Calculated properties

Q: What does HSE give for a tellurium-for-gallium substitution (TeGa) in hexagonal GaInO$_3$ (25% Te)?
A: The computed largest E$_g$ near the Fermi energy is 1.572 eV and the computed energy separation between the highest filled and lowest empty states is 0.000 eV.
Measurements on undoped GaInO3 (β-Ga2O3 type, C2/m) find a band gap of 3.3 eV (approximate).

Task: estimate the GGA-PBEsol result for a (10$\bar{1}$0)-oriented GaPdU surface (P$\bar{6}$2m) (5.9 Å film).
Answer: magnetic moment 0.95 μB/atom

Task: estimate the GGA-PBEsol result for a neutral missing iron atom (VFe) (site 1 of 3) in Fe$_7$Ir (I4/mmm) (32-atom cell).
Answer: average outward movement of the atoms coordinating the defect site -0.043 Å and displacement d$_{max}$ of the most displaced host atom 0.044 Å

Task: estimate the r²SCAN+rVV10 result for a (0 0 1)-oriented Co$_6$NiTi$_5$ surface (Immm) (17.8 Å film).
Answer: workfunction 4.53 eV

Q: What does GGA-PBEsol give for a bismuth-for-selenium substitution (BiSe) in Cu$_3$NbSeTe$_3$ (R3m) (1 in 4)?
A: The computed largest E$_g$ near the Fermi energy is 0.725 eV and the computed energy separation between the highest filled and lowest empty states is 0.000 eV.

Q: What does r²SCAN give for a neutral missing phosphorus atom (VP) (7-fold site) in Ca$_2$CuMg$_2$P$_3$ (P6$_3$/mmc) (48-atom cell)?
A: The average outward movement of the atoms coordinating the defect site is 0.005 Å and the displacement d$_{max}$ of the most displaced host atom is 0.172 Å.

Q: What does LDA give for a neutral hydrogen interstitial defect (H$_{\mathrm{i}}$) in ordered AlP$_{0.75}$As$_{0.125}$Sb$_{0.125}$ (Amm2) (32-atom cell, from the pure elements) (remark: doubtful: it includes the strain energy of another functional's geometry)?
A: The formation enthalpy is 1.56 eV.

Task: estimate the HSE result for a (0 1 0)-oriented CuGe$_4$La$_2$Pt surface (Amm2) (10.9 Å film).
Answer: density of states within about 0.2 eV of the Fermi energy 0.323 states/eV per atom

Q: What does WC give for a (1 1 0)-oriented In$_2$Pd$_8$Zn surface (C2/m) (11.7 Å film)?
A: The workfunction is 4.41 eV.

Task: estimate the BEEF-vdW result for a (1 0 0)-oriented Nb$_8$Ni surface (I4/mmm) (9.6 Å film).
Answer: workfunction 3.88 eV

Task: estimate the SevenNet-0 (machine-learned potential) result for In$_4$LuO$_2$Sc$_4$Y$_3$ (Amm2).
Answer: volume 22.8 A^3/atom

Task: estimate the r²SCAN result for IrRh4Al5 (P4/mmm).
Answer: density of states within about 0.4 eV of the Fermi energy 0.292 states/eV per atom

Task: estimate the r²SCAN0 result for C$_3$Ga$_4$ (C2/m).
Answer: median ħω of optical transitions 6.748 eV

Q: What does WC give for a zirconium-for-niobium substitution (ZrNb) in NbO$_4$Sr$_2$ (I4/mmm) (1 in 5) (remark: doubtful: it includes the strain energy of another functional's geometry)?
A: The substitutional energy is -2.12 eV.

Task: estimate the r²SCAN+D3(BJ) result for Hf$_2$Se$_6$Ta (R$\bar{3}$).
Answer: E$_f$ -1.30 eV/atom

Q: What does mBJ give for AlKS$_2$ (C2)?
A: The computed largest E$_g$ near the Fermi energy is 5.631 eV and the computed energy separation between the highest filled and lowest empty states is 5.631 eV.

Task: estimate the optB88-vdW result for Al$_4$Ir$_5$W (P4/mmm) (remark: doubtful: it includes the strain energy of another functional's geometry).
Answer: E$_f$ -0.76 eV/atom

Q: What does HSE give for a (1 0 0)-oriented IrV$_9$ surface (C2/m) (18.0 Å film)?
A: The computed band gap is 0.00 eV.

Task: estimate the PBEsol+DMFT result for MnPSe$_4$ (C2/m).
Answer: largest screened d-shell local moment in the paramagnetic phase 2.680 Bohr magnetons and largest instantaneous d-shell magnetic moment 3.025 Bohr magnetons

Q: What does WC give for Y2AlCo3 (R-3m)?
A: The density of states within about 0.4 eV of the Fermi energy is 1.134 states/eV per atom.

Q: What does HISS give for In$_2$Te$_5$ (C2/m)?
A: The average electron effective mass is 0.32 m_0.

Q: What does r²SCAN give for a nickel-for-cobalt substitution (Ni$_{\mathrm{Co}}$) in CoP$_2$SrV (I$\bar{4}$m2) (1 in 5)?
A: The substitutional energy is -0.45 eV.

Q: What does HSE give for a neutral Pt interstitial in PdPtGe (P63mc) (36-atom cell)?
A: The density of states within about 0.4 eV of the Fermi energy is 0.264 states/eV per atom.

Task: estimate the GGA-PBEsol result for a boron-for-carbon substitution (BC) (site 5 of 8) in C$_8$Si$_5$Zr$_3$ (P3m1) (1 in 24).
Answer: cell spin magnetic moment 1 Bohr magnetons and maximum local spin moment 0.293 Bohr magnetons

Q: What does r²SCAN+D3(BJ) give for a nanosheet of ClSbSe (C2/m) (2 layers)?
A: The cleavage energy E$_{cl}$ is 0.28 J m⁻².

Q: What does HSE12s give for a (1 0 0)-oriented As$_2$Ba$_2$Mg surface (Cmc2$_1$) (4.5 Å film) (remark: doubtful: it includes the strain energy of another functional's geometry)?
A: The E$_{surf}$ is 0.56 J m⁻².

Task: estimate the LDA result for a chlorine-for-tellurium substitution (ClTe) (site 2 of 2) in ordered InTe$_{0.5}$Se$_{0.25}$S$_{0.25}$ (R3m) (1 in 8) (remark: doubtful).
Answer: computed largest E$_g$ near the Fermi energy 0.280 eV

Q: What does GGA-PBEsol give for a (1 1 0)-oriented HfIn$_3$Sc$_2$ surface (P4/mmm) (8.9 Å film)?
A: The E$_{surf}$ is 1.21 J m⁻².

Q: What does HSE give for a (11$\bar{2}$0)-oriented CoCu$_2$Ni$_3$ surface (P3m1) (6.2 Å film)?
A: The workfunction is 4.13 eV.

Task: estimate the r²SCAN+SOC result for a neutral missing hafnium atom (VHf) (next to 6 Hf, 1 Sc and 5 Zr) in Hf$_4$Sc$_3$Zr$_4$ (P$\bar{1}$) (44-atom cell).
Answer: density of states within about 0.4 eV of the Fermi energy 1.275 states/eV per atom

Q: What does PET-MAD-S 1.6 (machine-learned potential) give for a nitrogen-for-carbon substitution (NC) in AuCNb$_2$ (P6$_3$/mmc) (1 in 8)?
A: The substitutional energy is -0.86 eV.

Task: estimate the HSE result for Ag$_2$CaSe$_4$Si (I222).
Answer: volume 24.9 A^3/atom